Simulation summary

| crystal | symmetry | case | method | result |
|---|---|---|---|---|
| BaCuScSe3 | Cmcm | - | r²SCAN+rVV10 | net magnetic moment 0.00 μB/atom |
| BaBiF$_{6}$ | P1 | - | G0W0 from HSE06 | least direct gap by G0W0 from HSE06 4.76 eV; excess of the least direct gap over the band gap by G0W0 from HSE06 0.27 eV |
| MgSeO3·H2O | Pmn21 | - | r²SCAN+rVV10 | formation energy -1.54 eV/atom |
| Ca₃PrPd₂Zn₂ | P4/mmm | - | DFT (r2SCAN) | volume 23.2 Å³/atom |
| K2Ba2OTe2 | I4/mmm | - | DFT (r2SCAN) | formation energy -1.86 eV/atom |
| GdMo6Se8 | R-3 | - | DFT (r2SCAN) | bulk modulus 78 GPa |
| ahrensite (iron orthosilicate) | - | element: Fe | DFT (r2SCAN) | range of the isomer shifts of ⁵⁷Fe's sites 0.00 mm/s; quadrupole splitting of ⁵⁷Fe 2.38 mm/s |
| KPt2As2 | P4/nmm | - | DFT (r2SCAN) | formation energy -0.46 eV/atom |
| Na$_{2}$(OH)$_{2}$·3H$_{2}$O | Cmm2 | - | r²SCAN+rVV10 | calculated least direct gap 4.88 eV |
| Li$_{5}$Mn$_{2}$N$_{4}$ | P$\bar{4}$2m | - | DFT (r2SCAN) | formation energy -0.56 eV/atom |
| Li$_{4}$NiWO$_{6}$ | C2 | - | DFT (r2SCAN) | volume 8.9 Å³/atom |
| Ba$_{3}$NiFe$_{2}$O$_{9}$ | P6$_{3}$mc | - | DFT (r2SCAN) | net magnetic moment 0.53 μB/atom |